Calculated properties

Calculations on Ir1 Rh2 Ta3 [P4/mmm, No. 123] with r²SCAN yield an E_form of -0.5 eV/atom.
Calculations on In1 Pt5 [C2/m, No. 12] with r2SCAN-L (remark: doubtful: it includes the strain energy of another functional's geometry) yield an E_form of -0.2 eV/atom.
With PBEsol, we obtain for As7 Ga2 In5 [R3m, No. 160] an E_form of -0.2 eV/atom.
Calculations on BaSbAsO6 [P312] with LDA (remark: doubtful: it includes the strain energy of another functional's geometry) yield an E_form of -2.0 eV/atom.
Calculations on Hf1 S4 W1 [P2₁, No. 4] with PET-MAD-S 1.6 (machine-learned potential) yield an E_form of -1.0 eV/atom.
Calculations on In1 N1 O1 Zn1 [Pmc2₁, No. 26] with SCAN+rVV10 (remark: doubtful: it includes the strain energy of another functional's geometry) yield an E_form of -0.9 eV/atom.
Calculations on Ca1 Ga6 Ir1 [P4/mmm, No. 123] with PBEsol yield an E_form of -0.4 eV/atom.
With PBEsol, we obtain for Zn4Hg4SeSTe6 [Cm] an E_form of -0.3 eV/atom.
With vdW-DF2, we obtain for Sc3Hf2N4 [C2/m] (remark: doubtful: it includes the strain energy of another functional's geometry) an E_form of -1.7 eV/atom.
Calculations on Cu1 O14 S2 Te2 Y2 [P-1, No. 2] with PBEsol yield an E_form of -1.9 eV/atom.
With SevenNet-l3i5 (machine-learned potential), we obtain for Ag1 As1 Na2 S4 [I-4, No. 82] an E_form of -0.5 eV/atom.
Calculations on Au2 Ca1 Pd3 [R-3m, No. 166] with SCAN+rVV10 (remark: doubtful: it includes the strain energy of another functional's geometry) yield an E_form of -0.4 eV/atom.
With r²SCAN, we obtain for Mo2 Re1 S9 Te1 W2 [Cm, No. 8] (remark: doubtful: it includes the strain energy of another functional's geometry) an E_form of -0.8 eV/atom.
With optB86b-vdW, we obtain for I2 La2 Pb1 [P-3m1, No. 164] an E_form of -1.3 eV/atom.
With r2SCAN+D4, we obtain for Bi5 Sb1 Te9 [Cm, No. 8] (remark: doubtful: it includes the strain energy of another functional's geometry) an E_form of -0.2 eV/atom.
With SevenNet-l3i5 (machine-learned potential), we obtain for Mg2 S2 Te3 Zn3 [R3m, No. 160] an E_form of -0.7 eV/atom.
Calculations on Ag1 Ga2 S5 Sb1 [P3m1, No. 156] with PET-OMat-S+D3(BJ) (machine-learned potential) yield an E_form of -0.5 eV/atom.
Calculations on Ca2 Sn1 Te3 [P-3m1, No. 164] with LDA (remark: doubtful: it includes the strain energy of another functional's geometry) yield an E_form of -1.2 eV/atom.
Calculations on Br1 I5 Ti1 Zr1 [Cm, No. 8] with LDA (remark: doubtful: it includes the strain energy of another functional's geometry) yield an E_form of -1.3 eV/atom.
With LDA, we obtain for Al12 Fe3 Ru1 [Amm2, No. 38] (remark: doubtful: it includes the strain energy of another functional's geometry) an E_form of -0.4 eV/atom.
With PBEsol, we obtain for Ba3 Rh1 [Cmcm, No. 63] an E_form of -0.1 eV/atom.
Calculations on TiV2C2 [R-3m] with HSE06 (remark: doubtful: it includes the strain energy of another functional's geometry) yield an E_form of -0.8 eV/atom.
Calculations on Al2 La8 S3 Sb2 Se1 [C2/m, No. 12] with vdW-DF2 (remark: doubtful: it includes the strain energy of another functional's geometry) yield an E_form of -1.4 eV/atom.
With LDA, we obtain for O3 Sr1 [Aea2, No. 41] (remark: doubtful: it includes the strain energy of another functional's geometry) an E_form of -1.7 eV/atom.
Calculations on Al1 Nb1 Ti1 [P6₃/mmc, No. 194] with WC (remark: doubtful: it includes the strain energy of another functional's geometry) yield an E_form of -0.3 eV/atom.
With rev-vdW-DF2, we obtain for Ba4 Br3 Cd4 Cl1 P4 [R3m, No. 160] an E_form of -1.2 eV/atom.
Calculations on Hf1 O3 Zn1 [Pnma, No. 62] with PBEsol yield an E_form of -2.7 eV/atom.
Calculations on K2 Sb1 Sc1 Te4 [P2/m, No. 10] with SCAN (remark: doubtful: it includes the strain energy of another functional's geometry) yield an E_form of -1.0 eV/atom.
Calculations on Ag1 Au1 Pd1 Sn4 [P2/m, No. 10] with r2SCAN+SOC (remark: doubtful: it includes the strain energy of another functional's geometry) yield an E_form of -0.1 eV/atom.
With r²SCAN, we obtain for Co1 Fe3 Ni1 [P4mm, No. 99] (remark: doubtful: it includes the strain energy of another functional's geometry) an E_form of 0.0 eV/atom.
With r²SCAN, we obtain for SrLaSi4 [I-4m2] an E_form of -0.6 eV/atom.
Calculations on Ag1 Hf1 Zn1 [P4/nmm, No. 129] with r²SCAN yield an E_form of -0.1 eV/atom.